| Compound | Space group | Case | Functional | Remark | Total spin moment per cell [μ_B] | Largest local magnetic moment (spin contribution) [μ_B] |
|---|---|---|---|---|---|---|
| Ba2RuH6 | Fm-3m | neutral Ba vacancy, 36-atom cell | LAK | - | 2 | 0.485 |
| wolframite-type gallium tantalate | - | Sr at the Ta position (Sr$_\text{Ta}$), sublattice concentration 1/4 | PBEsol | - | 3 | 0.461 |
| ordered In$_{0.5}$Ga$_{0.5}$Se$_{0.25}$Te$_{0.75}$ | P3m1 | Cd at the In position (Cd$_\text{In}$) (site 1 of 2), sublattice concentration 1/8 | HSE06+D3(BJ) | doubtful | 0.500 | 0.118 |
| GaAl5P4As2 | P3m1 | Zn substituting for Al (site 1 of 5), 5% Zn | LDA | doubtful | 0.422 | 0.033 |